DFT results

wurtzite GaN in P63mc, interstitial F, charge -1; PBEsol; distance between F and its 3 nearest Ga neighbours 1.99 angstrom; force constant k of the F–Ga stretch (3 nearest Ga atoms) 4.5 eV/Å²; distance between F and its 3 nearest N neighbours 2.29 angstrom; force constant k of the F–N stretch (3 nearest N atoms) 6.8 eV/Å²; distance from F to each of its 4th through 6th closest N neighbors 2.43 angstrom; radial spring constant between fluorine and the 4th to 6th closest nitrogen atoms 4.9 eV/Å²
GaAs (gallium(III) arsenide), substitutional F impurity at the As site, neutral charge state, relaxed off-site F, interstitial-vacancy-like configuration; HSE06; distance r(F–Ga) to the 2 nearest Ga atoms adjacent to F or to its site before relaxation 2.03 angstrom; F–Ga stretching force constant for the 2 nearest Ga atoms among the neighbors of F and of its initial site 1.9 eV/Å²; fluorine–gallium separation for the 3rd to 4th closest Ga atoms in the combined coordination environment of F and its starting site 3.03 angstrom; longitudinal spring constant between fluorine and its 3rd through 4th nearest gallium atoms among the neighbors of its relaxed and initial positions 0.0 eV/Å²
beta-gallia in C2/m, substitutional F impurity at the O site, 3-fold O site, two of its bonds to octahedral Ga, q = +1; PBEsol; d(F–Ga) to the closest Ga atom 1.94 angstrom; bond-stretching force constant k between F and its nearest Ga neighbor 4.9 eV/Å²; 2nd to 3rd shortest F–Ga interatomic distance 2.18 angstrom; bond-stretching force constant between fluorine and each of its 2nd to 3rd closest gallium atoms -0.3 eV/Å²